{"formula": "amorphous SiO2 with 4.1 OH/nm²", "case": "Mo(C6H6)2 adsorbed on a full inhibitor layer of (dimethylamino)trimethylsilane (bound by SiMe3(NMe2) + H* → SiC3H9* + C2H7N; 2.8 per nm²), less one molecule per cell,, 1.45 nm² periodic slab, gas held at 10 Pa", "xc": "transition-state theory on r2SCAN+rVV10", "remark": "not checked against measurements; a structure isn't fully relaxed; one patch of a glass that a learned potential made; the slab has a lower form; with estimated vibrations", "log10 of the equilibrium fractional coverage by the intact molecule, ignoring reactions (250 °C)": -6.5}